Computed values

| formula | symmetry | case | theory | mean outward shift of the defect site's first shell of neighbours [Å] | largest shift of a host atom [Å] |
|---|---|---|---|---|---|
| Al3As3N8 | Pm | neutral N vacancy (site 4 of 8), 28-atom cell | PBE | 0.092 | 0.469 |
| GaAl5P3As3 | P3m1 | neutral As-on-P antisite (site 3 of 3), 48-atom cell | r2SCAN | 0.051 | 0.061 |
| InGaN2 | P3m1 | neutral N-on-Ga antisite, 36-atom cell | PBEsol | 0.108 | 0.321 |
| In2Si2O7 | C2/m | neutral Si vacancy, 33-atom cell | PBE | 0.091 | 0.459 |
| Al2Ga2InN5 | Cm | neutral point defect V_N (next to 3 Ga and 1 In), 30-atom simulation cell | r2SCAN | -0.069 | 0.240 |
| ordered Sn0.25Ge0.75 | P63mc | neutral point defect V_Ge (next to 3 Ge and 1 Sn), 32-atom simulation cell | PBE | -0.080 | 0.700 |
| η2-CuAl | - | neutral point defect V_Al (next to 3 Al and 8 Cu), 30-atom simulation cell | PBEsol | -0.039 | 0.236 |
| NaLaBiI | P4/mmm | neutral I-on-Bi antisite, 32-atom cell | PBE | 0.167 | 0.204 |
| InGa2AlO6 | Cm | neutral O vacancy (next to 1 Al, 2 Ga and 1 In), 30-atom cell | PBEsol | -0.050 | 0.525 |
| SnAl6ZnN8 | Pm | neutral point defect V_N (site 4 of 6), 32-atom simulation cell | PBE | 0.029 | 0.273 |
| AlGaInN3 | P3m1 | neutral point defect V_N (next to 1 Ga and 3 In), 36-atom simulation cell | PBEsol | -0.086 | 0.164 |
| Zn2Cd3MgS6 | P3m1 | neutral point defect V_S (site 1 of 6), 36-atom simulation cell | PBE | 0.030 | 0.775 |
| InGaAsBi | R3m | neutral point defect V_Bi, 28-atom simulation cell | PBE | -0.306 | 0.629 |
| FeB-type hafnium monosilicide | - | neutral point defect V_Si, 32-atom simulation cell | PBEsol | -0.028 | 0.109 |
| In4GaP4As | Cm | neutral As-on-P antisite (site 1 of 4), 30-atom cell | PBE | 0.065 | 0.077 |
| Al2TaTi | Pmmm | neutral point defect V_Ti, 32-atom simulation cell | PBEsol | -0.022 | 0.043 |
| ordered WS1.25Se0.75 | P3m1 | neutral point defect Se_W (site 3 of 4), 36-atom simulation cell | PBE+D3(BJ) | 0.167 | 0.223 |
| Sc3AlN4 | C2/m | neutral Sc vacancy (site 1 of 2), 32-atom cell | r2SCAN | 0.138 | 0.199 |
| In2NP | P3m1 | neutral P-on-In antisite (next to 3 N and 1 P), 36-atom cell | PBEsol | -0.491 | 0.562 |
| Zn3Mg2S4Se | R3m | neutral point defect V_Zn (site 3 of 3), 40-atom simulation cell | PBEsol | 0.002 | 0.087 |
| CdNiTi | P-62m | neutral point defect V_Ti, 27-atom simulation cell | PBEsol | -0.014 | 0.136 |
| Pb2ZrTiO6 (PZT 50/50) | P4mm | neutral point defect V_Pb, 30-atom simulation cell | PBE | 0.298 | 0.657 |
| ordered Sn0.5Ge0.5O2 | Cmmm | neutral point defect V_O (next to 2 Ge and 1 Sn), 24-atom simulation cell | PBEsol | -0.171 | 0.762 |
| monoclinic tungsten diphosphide | - | neutral point defect V_W, 36-atom simulation cell | r2SCAN | -0.040 | 0.176 |
| Li3BS3 | Pnma | neutral S vacancy (site 1 of 2), 28-atom cell | PBEsol | -0.260 | 0.365 |
| CaSr2O3 | P-3m1 | neutral point defect V_Ca, biaxial ε_∥ = -2.4% in (0001) ({111} in cubic indices), 24 atoms/cell | PBE | 0.192 | 0.193 |
| ordered Ge1.5Si1.5N4 | C2 | neutral point defect V_N (site 4 of 4), 28-atom simulation cell | PBE | -0.084 | 0.258 |
| ZrHfCN | R3m | neutral point defect V_Hf, 28-atom simulation cell | PBE | 0.135 | 0.155 |
| CdPbTe2 | R-3m | neutral point defect Pb_Te, 28-atom simulation cell | LDA | 0.001 | 0.118 |
| ZrSSe | C2/m | neutral point defect S_Se, 36-atom simulation cell | r²SCAN+D3(BJ) | -0.029 | 0.033 |